[hybrid DFT (HSE06)] α-ThSi2-type LaGe2 (I41/amd) (remark: without LO-TO splitting): ω_max(Γ) = 218 cm-1
[PET-OMat-S (machine-learned potential)] In3Ga2P5 (R3m): single-crystal elastic constant C44 = 31.80 GPa, Poisson's ratio from the Hill-averaged bulk and shear moduli = 0.265, hardness (Vickers, empirical estimate) = 5.326 GPa, longitudinal wave speed c_L in a polycrystal = 5.020 km s⁻¹, transverse elastic wave velocity in the polycrystal = 2.837 km s⁻¹, Debye temperature derived from elastic moduli = 324.8 K
[PBEsol0] luzonite-type In0.25Ga0.75As: atomic volume = 23.4 Å^3/atom
[WC] monoclinic NaGaAs (C2/m), -3% biaxial strain in the (001) plane: energy difference ΔE with respect to the unstrained lattice = 9.958 meV per atom, average in-plane stress (tensile positive) = -2.375 GPa